Within HSE06, ZnNiIrTi (I-4m2, #119) is found to have a calculated E_g of 0.00 eV. CaBaPI (R3m, #160) was studied in PBEsol (remark: without LO-TO splitting), where its maximum zone-center phonon frequency (no LO-TO splitting) equals 234 cm-1.